Calculated properties

SrAg2GeS4 [I222], (001) surface, 3.8 Å film | mBEEF (remark: doubtful: it includes the strain energy of another functional's geometry) | E$_{surf}$: 0.34 J m⁻²
Fe$_{2}$PtPdSi$_{2}$ (iron platinum palladium silicide) [P4mm], Zn$_{Fe}$ defect, 1 out of 8 | PBEsol | electronic density of states near the Fermi level (within about 0.4 eV): 0.660 states/eV per atom | spin polarization near the Fermi level: -64.30 % | total magnetization of the cell: 10.69 Bohr magnetons | largest local spin magnetic moment μ$_{spin}$: 1.969 Bohr magnetons
HfTa5C5 [C2/m], neutral B interstitial, 33-atom cell, from the pure elements | PBEsol | defect formation enthalpy ΔH$_{f}$: -1.20 eV
Ca$_{2}$AgO$_{6}$I [R3], V$_{Ca}$[0] defect (site 2 of 2), 30-atom supercell | LC-ωPBE | calculated HOMO-LUMO gap: 3.742 eV | total magnetization of the cell: 2 Bohr magnetons | largest local spin magnetic moment μ$_{spin}$: 0.429 Bohr magnetons
Pd4Au3In2 [C2/m], (001) surface, 8.3 Å film | r²SCAN+rVV10 (remark: doubtful) | electronic density of states near the Fermi level (within about 0.2 eV): 0.339 states/eV per atom
ordered In$_{0.5}$Al$_{0.5}$As$_{0.25}$Sb$_{0.75}$ [P3m1], V$_{Al}$[0] defect (next to 1 As and 3 Sb), 32-atom supercell | HSE06 | calculated HOMO-LUMO gap: 0.000 eV
intermetallic MgLa$_{12}$Al$_{3}$ [P4/mmm] | r²SCAN-L | electronic density of states near the Fermi level (within about 0.4 eV): 1.273 states/eV per atom
Ba$_{4}$As$_{2}$O(100) slab [I4mm], 12.6 Å thick layer | r2SCAN | E$_{surf}$: 0.60 J m⁻²
intermetallic TiZn$_{6}$(0001) slab [R-3m], 13.8 Å thick layer | r²SCAN+rVV10 | work function: 4.03 eV
Sc$_{4}$Zr$_{2}$Al$_{2}$SiC [I4/mmm] | HSE06 (remark: doubtful: it includes the strain energy of another functional's geometry) | E$_{f}$: -0.44 eV per atom
GaAlSeS [P-3m1], sheet, 4 layers | HISS | calculated energy gap: 2.54 eV
ZrTi3Sb2P2 [P3m1], neutral P vacancy (next to 6 Ti), 32-atom cell | PBEsol | electronic density of states near the Fermi level (within about 0.4 eV): 0.555 states/eV per atom
LaCoGa6 [P4/mmm], neutral Ga vacancy (next to 2 Co and 3 Ga), 32-atom cell | r2SCAN | mean outward NN displacement Δr around the defect: -0.156 angstrom | maximum change in position of a host atom: 0.569 angstrom
ordered Sc$_{0.2}$In$_{0.8}$N [Cm], V$_{N}$[0] defect (site 2 of 5), 30-atom supercell | r2SCAN | mean outward NN displacement Δr around the defect: -0.059 angstrom | maximum change in position of a host atom: 0.137 angstrom
Co$_{3}$NiAs$_{3}$S$_{5}$ [R3], V$_{As}$[0] defect, 24-atom supercell | WC | electronic density of states near the Fermi level (within about 0.4 eV): 0.482 states/eV per atom | spin polarization near the Fermi level: 7.53 % | total magnetization of the cell: 1.946 Bohr magnetons | largest local spin magnetic moment μ$_{spin}$: 0.778 Bohr magnetons
Sc$_{8}$GeAs$_{5}$ [I-4] | r²SCAN+SOC | electronic density of states near the Fermi level (within about 0.4 eV): 0.859 states/eV per atom
PbSn$_{5}$Se$_{6}$ (lead tin selenide) [C2/m], (010) surface plane, 6.3 Å thick layer | r²SCAN+rVV10 | E$_{surf}$: 0.66 J m⁻²
β-Ti$_{3}$Au [Pm-3n], Pb$_{Au}$ defect, 1 out of 8 | LDA | electronic density of states near the Fermi level (within about 0.4 eV): 1.100 states/eV per atom
Zr4RuRh [P4/mmm], (101) surface, 15.6 Å film | r2SCAN | mean nearest-neighbour distance: 2.742 angstrom | geometric slab thickness excluding atomic radii: 14.67 angstrom | shortest interatomic distance: 2.510 angstrom
intermetallic Ag$_{3}$Cu$_{7}$ [P4mm] | r2SCAN | E$_{f}$: 0.07 eV per atom
Nb4CrN5 [I4/m], (100) surface, 6.9 Å film | r2SCAN | electronic density of states near the Fermi level (within about 0.2 eV): 0.405 states/eV per atom | spin polarization near the Fermi level: 2.33 %
BaScAuSe$_{3}$ (barium scandium gold selenide) [P2$_{1}$/m], (010) surface plane, 10.2 Å thick layer | LDA | VBM depth below vacuum: 5.14 eV
La$_{4}$BiAs$_{2}$Te [P2/m], V$_{Bi}$[0] defect, 32-atom simulation cell, with respect to the elemental phases | AM05 (remark: doubtful: it includes the strain energy of another functional's geometry) | defect formation enthalpy ΔH$_{f}$: 2.85 eV
ordered Hg$_{0.2}$Zn$_{0.8}$S$_{0.2}$Te$_{0.8}$(11-20) slab [R3m], 8.5 Å thick layer | HISS+SOC | VBM depth below vacuum: 5.83 eV
Ta3Nb2Au [P4/mmm] | r²SCAN+SOC | electronic density of states near the Fermi level (within about 0.4 eV): 0.935 states/eV per atom
intermetallic VIr$_{2}$Zn(110) slab [P4/mmm], 7.9 Å thick layer | PET-OMAD-S (machine-learned potential) | E$_{surf}$: 2.56 J m⁻²
Ti2RhNiSb2 [R3m], (11-20) surface, 10.5 Å film | PBEsol | electronic density of states near the Fermi level (within about 0.2 eV): 0.428 states/eV per atom | spin polarization near the Fermi level: 10.57 % | largest local spin magnetic moment μ$_{spin}$: 0.384 Bohr magnetons
Mn$_{4}$AuSiC$_{2}$ [P-6m2] | PBEsol+DMFT | largest persistent d-electron local moment in the paramagnet: 2.351 Bohr magnetons | max. instantaneous d moment: 2.839 Bohr magnetons
ordered Sr$_{0.5}$Ca$_{1.5}$AuP [Cm] | HSE06 | calculated energy gap: 0.98 eV
scandium monogermanide [C2/c], Sn$_{Ge}$ defect, 1 out of 14 | MACE-MPA-0 (machine-learned potential) | ΔE$_{sub}$: 0.69 eV
Sr$_{3}$AuIn$_{3}$Ge$_{2}$ (strontium gold indium germanide) [P-62m], (10-10) surface plane, 13.0 Å thick layer | vdW-DF3-opt2 | work function: 3.06 eV
intermetallic Ag$_{8}$Cu, slab model of the (100) surface, slab thickness ca. 9 Å, Miller indices {731} in the underlying cubic lattice, Au substitution at the outermost Ag positions | WC | work function: 4.42 eV